Within r2SCAN, NbTc$_2$Ti (Fm$\bar{3}$m) is found to have a shear modulus of 101 GPa and a Young's modulus of 265 GPa.
LaPd5 (P6/mmm) was studied in r2SCAN, where its shear modulus equals 46 GPa and its Young's modulus equals 125 GPa.
Sr2Ag5Ga5 (Pmmm) was studied in r2SCAN, where its shear modulus equals 35 GPa and its Young's modulus equals 89 GPa.
AsGePZn (I2$_1$2$_1$2$_1$) was studied in r2SCAN, where its shear modulus equals 49 GPa and its Young's modulus equals 122 GPa.